DFT results

initially adsorbate-free monoclinic ZrO2(-111) after uptake of 1.5 HF per nm², surface unit cell of 1.33 nm² by r2SCAN+rVV10 (remark: from a provisional projection) → mean ICOHP of the intact back bonds to Zr before the modification (surface O bonded to 1 H of the added atoms) -6.47 eV, mean ICOHP of the intact back bonds to Zr after the modification (surface O bonded to 1 H of the added atoms) -3.79 eV